Simulation summary

At the r²SCAN + dilute-defect thermodynamics level, PdSi (Pnma) (0.2 at.% excess Pd) (remark: this method missed its lab check on diffusion in compounds; a lower path may exist) shows an Ea,eff for V_Pd-mediated diffusion along [001] at 300 °C (formation + migration) of 3.91 eV, a total effective activation energy Qc for diffusion parallel to the c axis by the Pd antisite/vacancy defect pair at 300 °C, sum of formation and migration terms of 1.32 eV, a total effective activation energy Qc for diffusion parallel to the c axis by the Si antisite/vacancy defect pair at 300 °C, sum of formation and migration terms of 6.68 eV and a Q_eff for c-axis diffusion via divacancies at 300 °C, E_f + Em of 2.43 eV.